Computed values

crystal, space group, case, experiment, method, remark, vacuum work function [eV]
(11-20) N2NbTa surface, P-6m2, 8.9 Å slab, -, PBEsol, -, 4.04
(11-20) MoN2W surface, P6_3/mmc, 4.2 Å slab, -, PBE, -, 3.76
(100) LuOs2Si2 surface, I4/mmm, 8.2 Å slab, -, PBE, -, 4.48
VW3Si8, Immm, "(010) surface, 11.8 Å film", -, rev-vdW-DF2, -, 4.62
Se6TaTi2, C2/m, "two-dimensional structure, 2 ML", -, r²SCAN+SOC, -, 5.14
(001) AlTi surface, C2/m, 17.3 Å slab, -, PBEsol, -, 3.85
MoTe4W, -, two-dimensional structure, -, r2SCAN, -, 4.53
Sb2Te3, -, "Br-on-Te substitution (6-fold site) in a sheet, 16.7% Br doping", -, PBE, -, 4.05
FePS3, -, "neutral P-on-Fe antisite defect in a sheet, 30-atom supercell", -, PBEsol, -, 4.58
(11-20) CdHg2NiPb2 surface, R-3m, 9.3 Å slab, -, PBEsol, -, 4.11
S5Sn2TaTe, -, two-dimensional structure, -, PBEsol, doubtful, 5.42
(010) BiGaZr2 surface, Amm2, 5.9 Å slab, -, PBE, -, 3.84
RuNiSi4, P4/mmm, "(101) surface, 6.4 Å film", -, PBEsol, -, 5.07
As2Ge3P4Si3, -, "S-on-As substitution (next to 2 Ge and 1 Si) in a sheet, 25% S doping", -, r2SCAN, doubtful, 3.78
(001) rock-salt NTi surface, -, 12.7 Å slab, NTi (Fm-3m): work function = 3.74 eV, PBEsol, -, 3.04
Se4TaW, Pmmn, "two-dimensional structure, 1 layer thick", -, LDA, -, 5.56